Formula  Symmetry  Case  Functional  Remark  Result
titanium nickel germanide TiNi3Ge2  P6_3/mmc, hexagonal  tin replacing germanium, site fraction 1/12  TM  -  D(E) averaged from about 0.4 eV below to about 0.4 eV above E_F 0.704 states/eV per atom
ordered Si0.5Sn0.5  P-3m1, trigonal  (10-10) slab, slab thickness 11.0 Å, H-passivated  r2SCAN  -  surface formation energy with respect to the bulk and H2 molecules 0.279 J m-2
TaMo3Se6Te2  Cm, monoclinic  neutral tellurium on the molybdenum site (site 1 of 3), vs. pure elements, 24 atoms/cell  rVV10  -  E_f 3.69 eV
strontium copper germanide SrCu3Ge2  C2/m, monoclinic  (100) slab, thickness t = 21.3 Å  r2SCAN  -  D(E) averaged from about 0.2 eV below to about 0.2 eV above E_F 0.443 states/eV per atom
Au6Cu3Ga2 intermetallic  P-1, triclinic  -  MACE-MPA-0 (machine-learned potential)  -  G_H 19.95 GPa; modulus of elasticity (Hill average) 56.50 GPa; VRH Poisson's ratio 0.416; longitudinal wave speed c_L in a polycrystal 3.148 km/s; isotropic aggregate V_S 1.192 km/s; elastic-constant Debye temperature T_D 158.9 K
Au3InGaSn intermetallic  P2_1/m, monoclinic  neutral vacant gold site (next to 3 Au, 3 Ga, 3 In and 1 Sn), vs. pure elements, 24 atoms/cell  r2SCAN+SOC  doubtful: it includes the strain energy of another functional's geometry  E_f 0.96 eV
ScTiNi2 intermetallic  P4/mmm, tetragonal  -  r2SCAN  -  a-axis lattice constant 3.025 Å; lattice constant c 6.370 Å
tungsten carbide W4C3  R-3m, rhombohedral  (11-20) slab, thickness t = 4.5 Å  r2SCAN+rVV10  -  workfunction 4.61 eV
Si6CGe5  P1, triclinic  -  HSE06  -  calculated width of the largest electronic gap close to E_F 0.713 eV; calculated HOMO-LUMO energy gap ΔE_HL 0.713 eV
Ni9Ga3BC2  P-3m1, trigonal  -  PET-OMat-S (machine-learned potential)  -  formation energy per atom -0.12 eV per atom
SrHfIr2Al intermetallic  I-4m2, tetragonal  neutral vacant iridium site, 25-site supercell  r2SCAN+SOC  -  D(E) averaged from about 0.4 eV below to about 0.4 eV above E_F 0.524 states/eV per atom
yttrium bismuth selenide Y5Bi4Se  I4/m, tetragonal  (100) slab, thickness t = 9.7 Å  PBEsol  doubtful  D(E) averaged from about 0.2 eV below to about 0.2 eV above E_F 0.397 states/eV per atom
Nb5Ru3 intermetallic  P4/mmm, tetragonal  (110) slab, thickness t = 9.0 Å  r2SCAN  -  average nearest-neighbour interatomic distance 2.647 Å; slab thickness d between the centres of the outermost atoms 6.936 Å; closest atom–atom distance 2.540 Å
CrSeI  P2_1/m, monoclinic  isolated sheet, layer count 2  r2SCAN+SOC  -  maximum local spin moment 3.221 Bohr magnetons; maximum absolute site-resolved orbital moment m_orb 0.015 Bohr magnetons
Hf4S5Se3  P3m1  neutral S vacancy (site 1 of 5), 36-atom cell, from the pure elements  r2SCAN+D3(BJ)  -  E_f 4.70 eV
VRh intermetallic  P4/mmm, tetragonal  silver replacing vanadium, site fraction 1/16  r2SCAN+SOC  -  D(E) averaged from about 0.4 eV below to about 0.4 eV above E_F 1.039 states/eV per atom
AlPSSe3  P1, triclinic  neutral vacant sulfur site, vs. pure elements, 36 atoms/cell  HSE06  -  E_f 1.77 eV
YHOSe  P2_1/m, monoclinic  (010) slab, thickness t = 17.8 Å  LDA  doubtful: it includes the strain energy of another functional's geometry  surface energy σ 0.81 J m-2
ordered CdS0.75Te0.125Se0.125  Pm, monoclinic  -  evGW0@r2SCAN  -  lowest photon energy hν with α ≥ 10 μm⁻¹ 3.336 eV; R(589 nm) 18.57 %; n(589 nm) 2.509; imaginary part of the refractive index at 589 nm 0.103; n(193 nm) 2.624; imaginary part of the refractive index at 193 nm 1.685
SrMoNiP2  I-4m2  (100) surface, 3.9 Å film  PBEsol  -  surface energy σ 1.42 J m-2
vanadium thallium fluoride VTlF2  R-3m, rhombohedral  (11-20) slab, thickness t = 6.5 Å  HSEsol  -  maximum local spin moment 2.401 Bohr magnetons
Fe4Pt3Pd2 intermetallic  C2/m, monoclinic  (001) slab, thickness t = 7.7 Å  HSE06  -  D(E) averaged from about 0.2 eV below to about 0.2 eV above E_F 0.379 states/eV per atom; electron spin polarization in an energy window around E_F -32.01 %; maximum local spin moment 3.711 Bohr magnetons
rhodium zinc silicide Rh5Zn4Si  P4/mmm, tetragonal  (101) slab, thickness t = 8.7 Å  HISS  -  workfunction 3.97 eV
Ta4Mo3  R-3m  neutral Mo-on-Ta antisite (site 2 of 2), 28-atom cell, Mo-rich  PBEsol  -  E_f -0.13 eV